the gas-phase dissociation ZrF4(OH2)⁻ (in loosely held pieces) → ZrF4⁻ + H2O by ωB97M-V//ωB97X-D3(BJ) (remark: not checked against measurements) -> energy change on dissociation at 0 K 0.47 eV
gaseous GeH(OMe)2, name: hydridodimethoxogermanium by PBE0-D3(BJ)//ωB97X-D3(BJ) (remark: not checked against measurements) -> VIE 8.12 eV, IE_ad 7.08 eV, electron affinity at the fixed neutral geometry 1.09 eV, adiabatic electron affinity (EA_a) 2.02 eV, anion vertical detachment energy 2.63 eV
H₃PO₄-induced splitting of NbO(OH)₂-ONbO(OH)₂ (Nb₂O₅ model cluster) at its Nb–O bond under aqueous conditions, 3 further explicit waters, etchant at 1 mol/L, a path on which the metal first binds the new group by r2SCAN-D4/SMD//B3LYP-D4 (remark: this method missed its lab check; rough, as its top isn't a saddle; the metal has fewer neighbors than in many solids, so may react far more easily than its film; the metal may hold too few waters; ωB97M-V's barriers on metals are below measured ones; forms with a further bridge, which can be much lower, were left out) -> overall free-energy barrier ΔG‡ (25 °C, largest climb from the reactants or any earlier minimum) 38.7 kJ mol⁻¹, log10 of the per-bond transition state theory rate in s⁻¹ at 25 °C in 1 M etchant 6.0
gas-phase ion-pair formation e⁻ + RhCp(chd) → RhCp⁻ + chd⁺ + e⁻, chd: 1,3-cyclohexadiene by PBE0-D3(BJ)//ωB97X-D3(BJ) (remark: not checked against measurements; the double hybrid and the other functionals disagree) -> minimum energy thermochemically required for the reaction at 0 K 10.51 eV
solid Ti(C17H29)(C7H7) (C17H29 has SMILES CC(C)c1c[c-](C(C)C)c(C(C)C)c1C(C)C, C7H7 has SMILES C1=CC=C[CH-]C=C1), molecular crystal, space group P21/c, 4 formula units per primitive cell, hypothetical packing copied from the Zr analogue by rev-vdW-DF2 -> density 1.211 g/cc, lattice constant along the unique axis 8.413 angstrom
dissociative ionization of gaseous Lu(OH) to Lu + OH⁺ + 2 e⁻ by electron impact by B2GP-PLYP-D3(BJ)//ωB97X-D3(BJ) (remark: not checked against measurements; an atom's spin-orbit lowering may be too small) -> minimum energy thermochemically required for the reaction at 0 K 19.04 eV
clean RuAl(110), O atom (in C5CrO5; bonded to C and Cr) of reacted Cr(CO)6 (split into C5CrO5 (on Al and Ru) and CO (on Al and Ru)), coverage 1.00 per nm² by r2SCAN ΔSCF on r2SCAN+rVV10 geometries (remark: its lab check passed, but had no case like this; other products may be lower) -> oxygen 1s electron binding energy below the Fermi level after calibration against a single experimental peak 530.95 eV
half-Heusler AgMgSb, r2SCAN structure by PBEsol (remark: without dispersion, so weakly bound layers or chains may lie too far apart) -> ρλ at constant λ 36.7 ×10⁻¹⁶ Ω m²
the Σ49 (853)[-111] symmetric tilt grain boundary in fcc Rh by PBEsol (remark: the same calculation in r2SCAN missed its lab check) -> grain boundary formation energy 1.601 J/m^2
IrAl (CsCl prototype), Σ5 (310)[001] symmetric tilt GB, Ti on Ir site, one solute atom per 0.85 nm² by PBEsol (remark: not checked against measurements) -> energy change on moving the solute from a substitutional site in bulk IrAl to the most stable segregation site -1.42 eV
amorphous Si3N4 with 4.3 NH2 and 4.3 NH per nm², reaction N-H* + Ru(tmm)(CO)3 → N-Ru(CO)3(tmm·H)* (Ru(tmm)(CO)3 = tricarbonyl(trimethylenemethane)ruthenium) at a full inhibitor layer of butyltrihydroxysilane (bound by Si(nBu)(OH)3 + NH2* → SiC4H11O3* + NH3; 3.4 per nm²), 1.16 nm² cell, gas at 10 Pa by transition-state theory on HSE06-D3(BJ)//r2SCAN+rVV10 (remark: not checked against measurements; from a constrained structure, not a true saddle; its edge-sharing tetrahedra may be unusually reactive; one patch of a glass that a learned potential made; the final products' energy is unknown; the slab has a lower form; with estimated vibrations) -> log₁₀ of the net reaction rate per surface site (s⁻¹) at 150 °C, side reactions ignored -50.7, log₁₀ of the net reaction rate per surface site (s⁻¹) at 250 °C, side reactions ignored -41.1, log₁₀ of the net reaction rate per surface site (s⁻¹) at 350 °C, side reactions ignored -34.5
MgCp2 adsorbed on bare monoclinic ZrO2(-111), coverage 0.75 per nm², intact by r2SCAN+rVV10 (remark: not checked against measurements; partly dissociated, with a bond stretched by over 18%) -> electronic adsorption energy ΔE_ads, exothermic negative -2.06 eV
gaseous Mo(PF3)5 by PBE0-D3(BJ) -> shortest center-to-ligand Mo-P distance 2.231 angstrom, maximum Mo-P distance between the central atom and its ligands 2.344 angstrom, IAO charge on the central Mo -0.55 e, q(Mo) of the central atom from Bader analysis 0.61 e
perovskite-phase SrTiO₃ with 1 bismuth and 1 lithium co-substituted for strontium in every 8 formula units, lowest arrangement found, stress-free, space group Pmm2, pseudocubic axes a ≤ b ≤ c by LDA (remark: the same calculation in r2SCAN+rVV10 missed its lab check; the cell is polar, so this may be a frozen ferroelectric's response; its symmetry isn't settled; omits the quantum motion that keeps real SrTiO3 non-polar) -> soft-mode frequency (E ∥ a) -9 cm⁻¹, soft-mode frequency along the b axis 64 cm⁻¹, soft TO mode frequency for E ∥ c 39 cm⁻¹, proportion of the ionic dielectric response along a arising from the soft phonon 0.92, proportion of the ionic dielectric response along b arising from the soft phonon 0.16, soft-mode fraction of the ionic dielectric tensor component ε_ion,cc 0.50
wurtzite-phase GaN, (0001) film at -2% biaxial strain by LDA (remark: the same calculation in HSE06 missed its lab check) -> theoretical band-gap energy 2.18 eV
(Zn + W)-doped rutile TiO₂ (8-f.u. cell, Ti sites substituted with 1 Zn and 1 W), lowest arrangement found, stress-free, space group P1 by PBEsol (remark: not checked against measurements; functionals give different space groups) -> lowest zone-center optical phonon frequency of the 24-atom cell without LO-TO splitting 19 cm⁻¹, highest zone-centre optical phonon frequency in the 24-atom cell without LO-TO splitting 879 cm⁻¹
clean NiAl(110), I atom (bonded to Ni and Al of the surface) of reacted SiI4 (split into Si (on Al and Ni) and 4 × I (on Al and Ni)), coverage 1.08 per nm² by RPBE ΔSCF on r2SCAN+rVV10 geometries (remark: its lab check passed, but had no case like this; other products may be lower) -> iodine 3d5/2 electron binding energy below the Fermi level after calibration against a single experimental peak 619.32 eV
an isolated pair of neutral Mg and Cu atoms, lowest electronic state found, spin-unrestricted by scalar-relativistic r2SCAN -> expectation value of the total spin-squared operator S² at r = 0.45 Å 0.75, expectation value of the total spin-squared operator S² at r = 0.5 Å 3.75, expectation value of the total spin-squared operator S² at r = 0.6 Å 3.75, expectation value of the total spin-squared operator S² at r = 0.7 Å 3.75, expectation value of the total spin-squared operator S² at r = 0.8 Å 3.75, expectation value of the total spin-squared operator S² at r = 0.9 Å 1.26
Cu monomer on Co(0001) with a quarter of the first-layer atoms replaced by Ni by RPBE (remark: the same calculation in r2SCAN+rVV10 missed its lab check on metal adatoms; the added element's arrangement is assumed) -> E_ads (vs. isolated atom, negative = bound) -2.496 eV
amorphous mixed oxide of indium, gallium and zinc in the atomic proportions 1:3:2, O atom (bonded to 1 In, 2 Ga and 1 Zn at 1.91 to 2.34 Å), defect-free, quenched sample 4 by r2SCAN (remark: such values missed their lab check; a learned potential made the glass; the sign means little, as η is near 1) -> ¹⁷O quadrupolar coupling constant C_Q -2.04 MHz, ηQ 0.98
anatase-phase TiO₂ in which 1 N and 1 F replace O atoms in a cell of 16 formula units, lowest arrangement found, stress-free, space group Pmm2, the ideal anatase cell's axes a ≤ b by LDA (remark: the same calculation in r2SCAN+rVV10 missed its lab check) -> soft-mode frequency (E ∥ a) 248 cm⁻¹, soft-mode frequency along the b axis 175 cm⁻¹, soft TO mode frequency for E ∥ c 340 cm⁻¹, proportion of the ionic dielectric response along a arising from the soft phonon 0.45, proportion of the ionic dielectric response along b arising from the soft phonon 0.12, soft-mode fraction of the ionic dielectric tensor component ε_ion,cc 0.48
amorphous mixed oxide of indium, gallium and zinc in the atomic proportions 3:1:1, O atom (bonded to 3 In and 1 Ga at 2.13 to 2.17 Å), defect-free, quenched sample 1 by HSE06 on r2SCAN geometries (remark: such values missed their lab check; a learned potential made the glass) -> ¹⁷O quadrupolar coupling constant C_Q 2.10 MHz
aqueous Si-N bond-breaking etch reaction between two HF molecules and the Si(NH₂)₃-NHSiH₃ cluster model of SiN_x, 3 further explicit waters, etchant at 1 mol/L, its parts already together, associative path by r2SCAN-D4/SMD//B3LYP-D4 (remark: this method missed its lab check) -> complexation free energy at 25 °C (reactant complex minus separated reactants) -17.0 kJ mol⁻¹, Gibbs free energy of the first transition state (Si-F bond formation) relative to the separated reactants at 25 °C 5.8 kJ mol⁻¹, free-energy difference at 25 °C (first intermediate, an adduct, minus separated reactants) -56.1 kJ mol⁻¹, Gibbs energy ΔG at 25 °C of transition state 2 (2 hydrogen transfers) referenced to infinitely separated reactants -57.1 kJ mol⁻¹, ΔG of the second intermediate vs. separated reactants (adduct, 25 °C) -85.2 kJ mol⁻¹, Gibbs energy of the third activated complex (Si-F bond forming) minus the summed Gibbs energies of the individual reactants at 25 °C -60.4 kJ mol⁻¹
Mo-doped stepped Ru(101̄5) (one dopant atom on the Ru site 0.8 Å below the surface) by BEEF-vdW on rescaled rev-vdW-DF2 geometries (remark: the same calculation in rev-vdW-DF2 missed its lab check on pure metals) -> formation energy of substitutional Mo on the Ru site (referenced to the elemental solids) -0.32 eV, energy of segregation from the corresponding site 3.9 Å deep to this site (negative if favorable) 0.03 eV